First-principles data

* clean Ir(111), etch step Cl2(g) → Cl (on 1 Ir) + Cl (on 3 Ir) (Cl2 breaking its Cl-Cl bond), 1.02 nm² supercell: RPBE//r2SCAN+rVV10 (remark: not checked against measurements) E(product) − E(separated reactants) -2.22 eV
* NH2/NH-terminated β-Si3N4(0001) (6.0 NH2/nm², 6.0 NH/nm²), etch step (*N)2SiF2 + HF(g) + MeOH(g) → (*N)SiF3 + *NH + CH3OH(g) (HF breaking the Si-N back bond, with MeOH as the proton's relay; once the site has reacted with 1 HF; the site also has a dative bond to *NH2), cell area 1.50 nm²: HSE06-D3(BJ)//r2SCAN+rVV10 (remark: not checked against measurements; other bonds change too) reaction energy from separated reactants to separated products at the most favorable site found -1.24 eV
* step in which adsorbed CH2CHCHCH and adsorbed O react to give adsorbed CH2CHCCH and adsorbed OH on Ru(10-15): r2SCAN+rVV10//rev-vdW-DF2 (remark: not checked against measurements) ΔE_rxn (species adsorbed separately) -0.02 eV
* decomposition of adsorbed CH2CO to adsorbed CH2 and adsorbed CO on the Mo(321) surface: optB88-vdW//rev-vdW-DF2 (remark: not checked against measurements) ΔE_rxn (species adsorbed separately) -0.02 eV